With r²SCAN on HSE06 geometries, we obtain for Ga on Sn's site in rutile SnO2 (space group P42/mnm) (charge +1, spin 1, about C2v symmetry, nucleus: Sn with 6 O at 2.06 to 2.07 Å, 4.68 Å from the atom with the most spin, mean of 2 alike) (remark: the isotropic part lacks core polarization) an a_iso(¹¹⁹Sn) of 10.0 MHz and an A_dip(¹¹⁹Sn) (A∥ = A_iso + 2A_dip) of 0.20 MHz.